{"compound": "Si–Si bond scission by HF2⁻ in water for the silicon model cluster SiH(SiH3)2–SiH3", "system": "3 extra explicit H2O, [etchant] = 1 M, associative pathway", "method": "r²SCAN-D4/SMD//B3LYP-D4", "remark": "this method missed its lab check; the change with temperature is unreliable", "log10 of the Eyring rate per bond in s⁻¹ (80 °C, 1 mol/L of etchant)": -5.1}
{"compound": "low quartz (SiO2)", "system": "Al–C defect pair (Al_Si–C_Si), charge +1, spin 1, about C1 symmetry, nucleus: Si with 4 O at 1.59 to 1.68 Å, 4.41 Å from the atom with the most spin", "method": "DD-PBE0 on HSE06 geometries", "remark": "the isotropic part lacks core polarization", "isotropic ²⁹Si hyperfine coupling a [MHz]": 16.4, "axial ²⁹Si hyperfine coupling b (A∥ = a + 2b) [MHz]": 0.41}
{"compound": "CaPdPb", "space_group": "Pnma, No. 62", "system": "r2SCAN-optimized geometry with lattice parameters b < a < c", "method": "HSE06", "mean Fermi velocity [×10⁵ m/s]": 6.98}
{"compound": "HfO2", "space_group": "Pca21", "system": "Al on Hf's site, charge 0, spin 1/2, about C1 symmetry, nucleus: Hf with 7 O at 2.04 to 2.27 Å, 3.69 Å from the atom with the most spin", "method": "r²SCAN on HSE06 geometries", "remark": "a lower, rearranged state exists; the electron may be partly the host's own", "net spin on the atom (in its Voronoi cell) [electrons]": -0.001}